Computed values

Q: What does GW (G0W0 from PBE) give for Ga<sub>2</sub>AlP<sub>2</sub>As in P3m1 (uniaxial strain ∥ [1-100]: +2%)?
A: The computed direct gap E<sub>g</sub>,dir is 2.149 eV.